Simulation summary

Crystal, Symmetry, Theory, ρ [g/cm³], Mean nearest-neighbor separation [Å], Cell length a [Å], b [Å], c-axis lattice parameter [Å], Conventional unit-cell parameter β [degrees], experiment
barium thiosilicate, P2₁/m, DFT (r2SCAN), 3.740, 2.417, 6.679, 6.777, 8.933, 108.8, "Ba2SiS4 (orthorhombic, Pnma): density = 3.88 g/cm³ (direct density measurement)"